First-principles data

ordered W0.5Mo0.5S3 in Amm2, No. 38 was studied in rVV10, where its longest center-to-vertex distance in the W coordination polyhedron equals 2.376 Å.